First-principles data

Within GGA-PBEsol, pseudomorphic Pd on Mo(100) (remark: the same calculation in r2SCAN+rVV10 missed its lab check on wetting) is found to have a ΔE per atom for adding monolayer 1 from unstrained bulk metal (< 0 for wetting) of -0.81 eV, an energy change per atom on transferring metal from its unstrained bulk to monolayer 2 of -0.14 eV, an energy change per atom on transferring metal from its unstrained bulk to monolayer 3 of 0.21 eV, a surface energy change Δγ at 1 ML, with the film metal referenced to its bulk of -1.32 J/m2, a mean adatom binding energy in the first ML, gas-phase atom reference (positive = bound) of 5.25 eV and an energy cost per atom of placing the first monolayer in the second layer, with the substrate's top layer above it of 1.82 eV.

pseudomorphic iron on niobium (110) was studied in RPBE (remark: the same calculation in r2SCAN+rVV10 missed its lab check on wetting), where its ΔE per atom for adding monolayer 1 from unstrained bulk metal (< 0 for wetting) equals 0.20 eV, its energy change per atom on transferring metal from its unstrained bulk to monolayer 2 equals 0.14 eV, its energy change per atom on transferring metal from its unstrained bulk to monolayer 3 equals 0.35 eV, its surface energy change Δγ at 1 ML, with the film metal referenced to its bulk equals 0.41 J/m2, its mean adatom binding energy in the first ML, gas-phase atom reference (positive = bound) equals 4.07 eV and its energy cost per atom of placing the first monolayer in the second layer, with the substrate's top layer above it equals 0.10 eV.

pseudomorphic copper on iridium (111) was studied in r2SCAN+rVV10 (remark: this method missed its lab check on wetting), where its ΔE per atom for adding monolayer 1 from unstrained bulk metal (< 0 for wetting) equals -0.19 eV, its energy change per atom on transferring metal from its unstrained bulk to monolayer 2 equals -0.01 eV, its energy change per atom on transferring metal from its unstrained bulk to monolayer 3 equals 0.08 eV, its surface energy change Δγ at 1 ML, with the film metal referenced to its bulk equals -0.47 J/m2, its mean adatom binding energy in the first ML, gas-phase atom reference (positive = bound) equals 4.32 eV and its energy cost per atom of placing the first monolayer in the second layer, with the substrate's top layer above it equals 0.33 eV.

pseudomorphic Cu on Nb(110) was studied in RPBE (remark: the same calculation in r2SCAN+rVV10 missed its lab check on wetting), where its ΔE per atom for adding monolayer 1 from unstrained bulk metal (< 0 for wetting) equals -0.18 eV, its energy change per atom on transferring metal from its unstrained bulk to monolayer 2 equals 0.15 eV, its energy change per atom on transferring metal from its unstrained bulk to monolayer 3 equals 0.28 eV, its surface energy change Δγ at 1 ML, with the film metal referenced to its bulk equals -0.38 J/m2, its mean adatom binding energy in the first ML, gas-phase atom reference (positive = bound) equals 3.22 eV and its energy cost per atom of placing the first monolayer in the second layer, with the substrate's top layer above it equals 0.85 eV.

Within RPBE, pseudomorphic silver on zirconium (0001) (remark: the same calculation in r2SCAN+rVV10 missed its lab check on wetting; the slab's magnetism may be an artefact) is found to have a ΔE per atom for adding monolayer 1 from unstrained bulk metal (< 0 for wetting) of -0.52 eV, an energy change per atom on transferring metal from its unstrained bulk to monolayer 2 of 0.11 eV, an energy change per atom on transferring metal from its unstrained bulk to monolayer 3 of 0.14 eV, a surface energy change Δγ at 1 ML, with the film metal referenced to its bulk of -0.91 J/m2, a mean adatom binding energy in the first ML, gas-phase atom reference (positive = bound) of 2.54 eV and an energy cost per atom of placing the first monolayer in the second layer, with the substrate's top layer above it of 0.86 eV.

Within GGA-PBEsol, pseudomorphic rhenium on aluminum (100) (remark: the same calculation in r2SCAN+rVV10 missed its lab check on wetting) is found to have a ΔE per atom for adding monolayer 1 from unstrained bulk metal (< 0 for wetting) of 1.68 eV, an energy change per atom on transferring metal from its unstrained bulk to monolayer 2 of -0.45 eV, an energy change per atom on transferring metal from its unstrained bulk to monolayer 3 of 0.32 eV, a surface energy change Δγ at 1 ML, with the film metal referenced to its bulk of 3.34 J/m2, a mean adatom binding energy in the first ML, gas-phase atom reference (positive = bound) of 7.10 eV and an energy cost per atom of placing the first monolayer in the second layer, with the substrate's top layer above it of -1.39 eV.

pseudomorphic zirconium on niobium (100) was studied in rev-vdW-DF2 (remark: the same calculation in r2SCAN+rVV10 missed its lab check on wetting), where its ΔE per atom for adding monolayer 1 from unstrained bulk metal (< 0 for wetting) equals -0.67 eV, its energy change per atom on transferring metal from its unstrained bulk to monolayer 2 equals 0.20 eV, its energy change per atom on transferring metal from its unstrained bulk to monolayer 3 equals 0.02 eV, its surface energy change Δγ at 1 ML, with the film metal referenced to its bulk equals -1.00 J/m2, its mean adatom binding energy in the first ML, gas-phase atom reference (positive = bound) equals 7.03 eV and its energy cost per atom of placing the first monolayer in the second layer, with the substrate's top layer above it equals 1.09 eV.

a pseudomorphic Mg overlayer on clean TiN(100) was studied in RPBE (remark: the same calculation in r2SCAN+rVV10 missed its lab check on wetting), where its ΔE per atom for adding monolayer 1 from unstrained bulk metal (< 0 for wetting) equals 0.19 eV, its energy change per atom on transferring metal from its unstrained bulk to monolayer 2 equals 0.08 eV, its energy change per atom on transferring metal from its unstrained bulk to monolayer 3 equals 0.08 eV, its surface energy change Δγ at 1 ML, with the film metal referenced to its bulk equals 0.33 J/m2 and its mean adatom binding energy in the first ML, gas-phase atom reference (positive = bound) equals 1.15 eV.